First-principles data

## FeCoNi3 [I4mm], (110) surface, 3.5 Å film
HISS results
remark: doubtful: the cells may be in different spin or electronic states, so their differences needn't come from the stated change
density of states within about 0.2 eV of the Fermi level: 0.122 states/eV per atom
spin polarisation near the Fermi level: 76.61 %
largest spin moment on one atom: 3.402 μB

## triclinic Fe₃Al₂Si₃ [#2], Te_Al (13-fold site), substitution level 1/8
LDA results
net spin moment of the cell: 3 μB
largest spin moment on one atom: 0.562 μB

## tetragonal MnSi₂ [#139]
PBEsol results
elastic constant C12: 181.3 GPa
elastic constant C13: 111.5 GPa
elastic constant C33: 464.4 GPa
elastic constant C44: 178.2 GPa
largest spin moment on one atom: 0.992 μB
magnetocrystalline anisotropy (positive for an easy axis): 0.009 meV/atom

## Ti2FeAl3 [P63/mmc]
PBEsol results
density of states within about 0.4 eV of the Fermi level: 1.031 states/eV per atom
largest spin moment on one atom: 0.000 μB

## monoclinic SrAsH(1 1 0) slab [#11], 9.5 Å thick layer
BEEF-vdW results
ionization potential: 3.9 eV

## orthorhombic MgCdZnSe₃(0 1 0) slab [#44], 4.2 Å thick layer
PBEsol+D3(BJ) results
remark: doubtful: it includes the strain energy of another functional's geometry
surface energy: 0.5 J/m²

## orthorhombic Sc₇As₂Te₂ [#44], V_Te[0] (7-fold site), 33-atom host supercell
HSE03 results
remark: doubtful: the average over energy may be far from the value at the Fermi level itself, and can even change the other way
density of states within about 0.4 eV of the Fermi level: 0.700 states/eV per atom

## NbPd2 [Immm], (010) surface, 11.7 Å film
HSE03 results
theoretical band gap: 0.0 eV

## CdSnAsSb [Cc], (010) surface, 9.0 Å film
HSEsol results
theoretical smallest direct gap: 1.252 eV

## orthorhombic ordered Sc₃Te₀.₅Se₀.₅ [#38]
PBEsol results
density of states within about 0.4 eV of the Fermi level: 1.098 states/eV per atom
shear modulus (Hill average): 41.37 GPa
Young's modulus (Hill average): 104.3 GPa
highest zone-centre vibration of the computed cell: 259.8 cm⁻¹
energy of mixing from Sc3Se and Sc3Te in the Cmcm structure: 6.550 meV/atom
Poisson's ratio (Hill average): 0.261

## monoclinic Ag₂SnSbTe₄ [#10], V_Sn[0], 32-atom host supercell
r2SCAN results
density of states within about 0.4 eV of the Fermi level: 0.389 states/eV per atom

## tetragonal Mg₂Pt [#140], Al_Mg, substitution level 1/16
r2SCAN results
density of states within about 0.4 eV of the Fermi level: 0.306 states/eV per atom

## monoclinic ScOF(0 1 0) slab [#14], 7.7 Å thick layer
PBEsol results
surface energy: 2.1 J/m²

## trigonal ordered In₀.₇₅Al₀.₂₅As₀.₅Sb₀.₅ [#156], Ge_Sb (site 2 of 2), substitution level 1/8
SOGGA results
substitution energy: 0.3 eV

## Sc3RuGa2Al3 [P31m], Cd substituting for Ga, 1 in 6
r²SCAN+SOC results
density of states within about 0.4 eV of the Fermi level: 0.548 states/eV per atom

## TaMo, thin film exposing the (001) face, parent-cubic {110} orientation, thickness of about 11 Å, with replacement of the outermost tantalum by titanium
HSE06 results
density of states within about 0.2 eV of the Fermi level: 0.860 states/eV per atom

## chalcopyrite AgInS₂, Ta_Ag, substitution level 1/10
LDA results
remark: doubtful
net spin moment of the cell: 0.296 μB
largest spin moment on one atom: 0.179 μB

## 15R-ZnS, Au_Zn (site 4 of 5), substitution level 1/15
PET-OMAD-S (machine-learned potential) results
substitution energy: 2.5 eV

## orthorhombic ordered In₀.₂₅Ga₀.₇₅P₀.₂₅As₀.₇₅ [#25], Pb_Ga (next to 3 As and 1 P), substitution level 1/12
AM05 results
remark: doubtful: it includes the strain energy of another functional's geometry
substitution energy: 1.7 eV

## triclinic ordered Ba₁.₅Sr₀.₅SnTe₃ [#1]
PET-MAD-S 1.6 (machine-learned potential) results
remark: doubtful: the cells may differ in a second way, such as a distortion that only some of them made, so their differences needn't come from the stated change
volume: 40 Å³ per atom

## hexagonal MoN [#194], As_Mo (site 1 of 2), substitution level 1/16
vdW-DF-cx results
density of states within about 0.4 eV of the Fermi level: 0.394 states/eV per atom

## TiGe, thin film exposing the (001) face, film thickness ~9 Å
PBEsol results
density of states within about 0.2 eV of the Fermi level: 0.504 states/eV per atom

## CaAgCuSi₂, thin film exposing the (100) face, film thickness ~8 Å
optB88-vdW results
density of states within about 0.2 eV of the Fermi level: 0.345 states/eV per atom

## tetragonal TiTaNb₂N₄(1 1 0) slab [#99], 10.8 Å thick layer
HSE06 results
density of states within about 0.2 eV of the Fermi level: 0.273 states/eV per atom

## 6H-SiC, Fe_Si (site 3 of 3), substitution level 1/24
LDA results
remark: doubtful: it includes the strain energy of another functional's geometry
substitution energy: 3.6 eV

## trigonal BaMnZnF₆ [#149]
WC results
largest spin moment on one atom: 4.169 μB

## chalcopyrite ZnSnAs₂, Mo_Zn, substitution level 1/8
r2SCAN results
substitution energy: 2.4 eV

## GdTaO4 [P2/c], (010) surface, 16.4 Å film
HISS results
ionization potential: 9.2 eV

## monoclinic RuAsP [#10]
OFR2 results
theoretical widest gap near the Fermi level: 0.261 eV
theoretical gap between filled and empty levels: 0.261 eV
experiment: RuAsP (phase not stated): optical gap 0.8 eV (298 K, approximate, sintered powder, diffuse reflectance)

## Au₄Ag₅In, thin film exposing the (100) face, thickness: approx. 7 Å, indexing: ordered cell, substitution: Pt for outermost Ag
TM results
remark: doubtful
density of states within about 0.2 eV of the Fermi level: 0.278 states/eV per atom

## orthorhombic Zr₅Si₂As [#69], Nb_Zr (4-fold site), substitution level 1/20
r2SCAN results
lattice constant a: 9.787 Å
lattice constant b: 9.793 Å
lattice constant c: 12.69 Å
mean distance from the doped site to its 4 nearest neighbours: 2.691 Å
change in volume per atom: -0.645 %

## monoclinic In₂Al₂N₃P [#6], V_In[0] (next to 2 N and 2 P), -2.4% biaxial epitaxial strain on (001) (ordered-phase indexing), 32-atom simulation cell
r2SCAN results
net spin moment of the cell: 1 μB
largest spin moment on one atom: 0.464 μB